Calculated properties

a-InGaZnO4 (cooling rate 3 K/ps), O atom (bonded to 3 In and 1 Zn; 3.52 Å from the defect) at interstitial H (charge -1; as a hydroxyl; nearest metals In at 2.3 Å, Ga at 2.5 Å, In at 2.5 Å, Ga at 2.8 Å and Zn at 3.0 Å) | DFT-r2SCAN (remark: not checked against measurements; a learned potential made the glass; metals trap two of the electrons, and in HSE06 such forms are almost never as stable as charge +1; without the cell's charged background, about 0.2 eV higher per unit of positive charge; with the core hole its sign may differ) | initial-state ΔBE(O 1s) vs. the O mean in the defect-free film: -0.02 eV | defect-induced initial-state shift in the O 1s binding energy of the same atom: 0.28 eV